Simulation summary

| Formula | Space group | System | Method | Result |
|---|---|---|---|---|
| tetragonal PdZr2 | I4/mcm | - | PBEsol | min. optical phonon freq. at Γ (imag. as negative) 101.6 cm⁻¹ |
| hexagonal YHBr2 | P6_3/mmc | (0001) in-plane biaxial strain of +2.4%, no out-of-plane cell relaxation | PET-MAD-S 1.6+D3(BJ) (machine-learned potential) | min. optical phonon freq. at Γ (imag. as negative) 17.86 cm⁻¹ |
| MoSi2-type Ti2Pd | - | -0.75% (110) biaxial strain | HSE06 | min. optical phonon freq. at Γ (imag. as negative) 150.9 cm⁻¹ |
| monoclinic CsK2RbAu2P2 | Pm | -2% (001) biaxial strain | PBEsol | min. optical phonon freq. at Γ (imag. as negative) 45.30 cm⁻¹ |
| cubic RuPt3 | Pm-3m | - | LDA | min. optical phonon freq. at Γ (imag. as negative) 133.9 cm⁻¹ |
| orthorhombic MgY3N | Pmmm | - | PET-OMat-S (machine-learned potential) | min. optical phonon freq. at Γ (imag. as negative) 102.0 cm⁻¹ |
| triclinic WHfNbO6 | P1 | - | PBEsol | min. optical phonon freq. at Γ (imag. as negative) 41.79 cm⁻¹ |
| tetragonal BaMgRh2N2 | P4/mmm | at the lattice parameters of CaMgRh2N2 | SG4 | min. optical phonon freq. at Γ (imag. as negative) -70.92 cm⁻¹ |
| monoclinic CdInGaSe2Te2 | C2 | under an applied pressure of 4 GPa | PBEsol | min. optical phonon freq. at Γ (imag. as negative) 47.10 cm⁻¹ |
| monoclinic SnBrI3 | P2_1 | - | PET-OMAD-S+D3(BJ) (machine-learned potential) | min. optical phonon freq. at Γ (imag. as negative) 19.73 cm⁻¹ |
| Ga3AlP2As2 | P3m1 | +0.8% uniaxial strain along [1-100] | PBEsol | min. optical phonon freq. at Γ (imag. as negative) 49.32 cm⁻¹ |
| rhombohedral magnesium nitride | R-3c | uniaxial [0001] strain of +1% | PBEsol | min. optical phonon freq. at Γ (imag. as negative) 221.3 cm⁻¹; isotropic average of the lattice thermal conductivity tensor at 300 K 14.71 W/m-K; 300 K lattice thermal conductivity (LTC) transverse to the c axis 14.21 W/m-K; c-axis phonon thermal conductivity κph at T = 300 K 15.70 W/m-K; isotropic average of the lattice thermal conductivity tensor at 300 K in the absence of isotopic disorder 15.35 W/m-K |